Simulation summary

Cu3Ni3Sn2 [No. 6] (-2.4% biaxial strain in the (010) plane) was studied in PET-MAD-S 1.6 (machine-learned potential), where its energy relative to the unstrained cell equals 12.32 meV/atom and its mean in-plane stress, positive in tension equals -6.619 GPa.
YPdAl5 [P4/mmm] was studied in GGA-PBEsol, where its lattice constant a equals 4.285 Å, its lattice constant c equals 6.854 Å, its density equals 4.358 g/cm³ and its mean distance to the nearest neighbour equals 2.667 Å.